Calculated properties

LiFeF₆ (space group R3̄) / PBEsol / bulk modulus: 9 GPa
FeNiTi2O6 (space group R3) / vdW-DF-C09 / magnetic moment: 0.60 μB per atom
C9H5N (space group P-1), +1.5% biaxial strain in the (010) plane / rVV10 (remark: doubtful: the cell may not be fully relaxed) / reciprocal of the direction-averaged inverse hole effective mass: 3.040 m_e
NbCuAl (space group Imma) / PBEsol (remark: without LO-TO splitting) / highest-frequency Γ mode without LO–TO splitting: 502 cm-1
Ir2InB (space group Cmcm), -0.5% uniaxial strain along [010] / PET-OMat-S (machine-learned potential) / strain-induced change in total energy: 0.276 meV/atom / uniaxial tensile stress (negative in compression): -1.231 GPa
AgInGa₅ (space group P4/mmm) / PET-OMat-S (machine-learned potential) (remark: doubtful: it relaxed to a cell whose proportions differ from the given one's by over 8%) / lowest optical-branch frequency at the BZ center (negative for an imaginary mode): 28.60 cm-1
RhSi2 (space group Fm-3m) / r2SCAN / atomic volume: 15.0 A^3/atom
Ruddlesden-Popper Ba₂ZrO₄ / LDA / calculated minimum vertical band gap: 3.094 eV